Q: What does rigid-ion Morse (force field) give for TiSiO4 (space group C2) (+1.5% biaxial strain in the (001) plane)?
A: The strain energy is 5.440 meV/atom and the direction-averaged in-plane stress σ$_{ip}$ (positive for tension) is 2.882 GPa.

Q: What does SevenNet-0 (machine-learned potential) give for the Ti-Nb-Cu compound TiNbCu$_{4}$ (space group F-43m) (+2% (001) biaxial strain)?
A: The strain energy is 4.555 meV/atom and the direction-averaged in-plane stress σ$_{ip}$ (positive for tension) is 2.615 GPa.

Task: estimate the optB86b-vdW result for AgCuTa2O6 (space group R32) (+1% uniaxial strain along [0001]) (remark: doubtful: it includes the strain energy of another functional's geometry).
Answer: strain energy 0.486 meV/atom

Q: What does GGA-PBEsol give for Ge$_{2}$O$_{8}$SiSn (space group P1) (-0.75% (001) biaxial strain)?
A: The strain energy is 0.321 meV/atom and the direction-averaged in-plane stress σ$_{ip}$ (positive for tension) is -0.388 GPa.

Q: What does GGA-PBE give for the titanium niobium nitride TiNbN$_{2}$ (space group P4/mmm) (under uniaxial strain of -1.6% in the [001] direction)?
A: The strain energy is 4.910 meV/atom and the σ (uniaxial, tension positive) is -10.25 GPa.

Task: estimate the GGA-PBEsol result for orthorhombic calcium titanate (space group Pnma) (under uniaxial strain of -0.5% in the [001] direction).
Answer: strain energy 0.230 meV/atom and σ (uniaxial, tension positive) -1.197 GPa

Task: estimate the PET-OMat-S (machine-learned potential) result for the potassium lanthanum magnesium oxide KLaMg$_{2}$O$_{4}$ (space group P4/mmm) (+3% (001) biaxial strain).
Answer: strain energy 23.07 meV/atom and direction-averaged in-plane stress σ$_{ip}$ (positive for tension) 7.758 GPa

Q: What does LAK give for MgS$_{2}$SeZn$_{2}$ (space group P3m1) (+3% (0001) biaxial strain, out-of-plane dimension fixed)?
A: The strain energy is 18.91 meV/atom and the direction-averaged in-plane stress σ$_{ip}$ (positive for tension) is 4.485 GPa.

Task: estimate the rigid-ion Morse (force field) result for O$_{4}$SiSn (space group Cmmm) (+1.5% (001) biaxial strain, out-of-plane dimension fixed).
Answer: strain energy 8.286 meV/atom and direction-averaged in-plane stress σ$_{ip}$ (positive for tension) 8.462 GPa

Q: What does SevenNet-0 (machine-learned potential) give for the Ni-Cu compound Ni$_{2}$Cu$_{5}$ (space group R-3m) (-1.2% (0001) biaxial strain)?
A: The strain energy is 2.638 meV/atom and the direction-averaged in-plane stress σ$_{ip}$ (positive for tension) is -3.251 GPa.

Task: estimate the GGA-PBE result for CSi$_{3}$ (space group R3m) (under uniaxial strain of -1% in the [0001] direction) (remark: doubtful).
Answer: strain energy 0.957 meV/atom

Task: estimate the PET-OMat-S (machine-learned potential) result for Ga2AlAs3 (space group P3m1) (-1.5% biaxial strain in the (0001) plane).
Answer: strain energy 4.967 meV/atom and direction-averaged in-plane stress σ$_{ip}$ (positive for tension) -2.288 GPa

Q: What does PET-OMAD-S (machine-learned potential) give for Ge3Si (space group P-3m1) (-1% biaxial strain in the (11-20) plane)?
A: The strain energy is 2.029 meV/atom and the direction-averaged in-plane stress σ$_{ip}$ (positive for tension) is -1.496 GPa.

Q: What does MACE-MPA-0 (machine-learned potential) give for the lithium tantalum oxide Li$_{7}$TaO$_{6}$ (space group R3) (+1.5% (0001) biaxial strain)?
A: The strain energy is 2.320 meV/atom and the direction-averaged in-plane stress σ$_{ip}$ (positive for tension) is 2.529 GPa.

Task: estimate the Stillinger-Weber (force field) result for SSeZn$_{2}$ (space group P3m1) (+1.6% (0001) biaxial strain).
Answer: strain energy 4.474 meV/atom and direction-averaged in-plane stress σ$_{ip}$ (positive for tension) 2.071 GPa

Task: estimate the r²SCAN result for the silver tin antimonide Ag$_{12}$Sn$_{3}$Sb (space group Pmm2) (under uniaxial strain of -1.5% in the [100] direction).
Answer: strain energy 1.092 meV/atom and σ (uniaxial, tension positive) -1.260 GPa